Calculated properties

Within DFT-HSE06, monoclinic AlGaP2(001) surface (P21/m, monoclinic) (19.3 Å slab) is found to have a surface energy σ of 0.43 J/m^2. Within mBEEF, rhombohedral MgN2V(10-10) surface (R-3m, rhombohedral) (5.0 Å slab) (remark: doubtful: it includes the strain energy of another functional's geometry) is found to have a surface energy σ of 2.25 J/m^2. Within DFT-PBEsol, cubic NiRh3(111) surface (Pm-3m, cubic) (6.4 Å slab) is found to have a surface energy σ of 2.24 J/m^2. orthorhombic Al4Au3Ca2Si2(110) surface (Cmmm, orthorhombic) (4.1 Å slab) was studied in vdW-DF-cx (remark: doubtful: it includes the strain energy of another functional's geometry), where its surface energy σ equals 1.40 J/m^2.